DFT results

SnSTe [I212121], -3% uniaxial strain along [100] by DFT (LDA) (remark: doubtful: it relaxed to a cell whose proportions differ from the given one's by over 8%) -> average volume per atom 30 A^3/atom
NbTiHfGe [P4mm] by hybrid DFT (HSE06) -> average volume per atom 18 A^3/atom
HCdOF [Pnma] by DFT (r2SCAN) -> average volume per atom 12 A^3/atom
Ni$_2$Nb [Immm] by GAM -> average volume per atom 13 A^3/atom
delafossite CuYO$_2$ [R-3m] by r2SCAN+SOC -> average volume per atom 15 A^3/atom
Sn$_3$Si$_6$C [Imm2], pressurized to 2 GPa by vdW-DF2 -> average volume per atom 24 A^3/atom
Sn$_2$RbCsF$_6$ [Amm2] by DFT-PBEsol -> average volume per atom 23 A^3/atom
Hf2C [P-31m] by DFT (r2SCAN) -> average volume per atom 16 A^3/atom
Li9NSe3 [Pm-3m] by DFT-PBEsol -> average volume per atom 14 A^3/atom
Na$_3$IF$_2$ [P-3m1] by DFT-PBEsol -> average volume per atom 19 A^3/atom
TaLiNaCsS$_4$ [I-4], pressurized to 2 GPa by AM05 -> average volume per atom 26 A^3/atom
Ba6Sr2CaZn3 [Cmm2] by DFT-PBEsol (remark: doubtful: it relaxed to a cell whose proportions differ from the given one's by over 8%) -> average volume per atom 41 A^3/atom
BaCu2Al [R-3m] by HSEsol -> average volume per atom 23 A^3/atom
HgSn$_2$Pb$_2$S$_5$ [Cm], biaxial ε$_∥$ = +1.5%, (010) plane by MACE-MPA-0 (machine-learned potential) -> average volume per atom 27 A^3/atom
BiSrAsO$_6$ [P312] by SevenNet-0+D3(BJ) (machine-learned potential) -> average volume per atom 14 A^3/atom
Hg4LaCd [P4/mmm] by DFT-PBEsol -> average volume per atom 24 A^3/atom